First-principles data

ordered Ba0.8Sr0.2ZrO3 in Cmmm, #65, +1.5% (001) biaxial strain; PBE; maximum distance from Zr to its first-shell neighbors: 2.152 Å; out-of-plane strain ε_⊥ for the (001) orientation: -0.755 %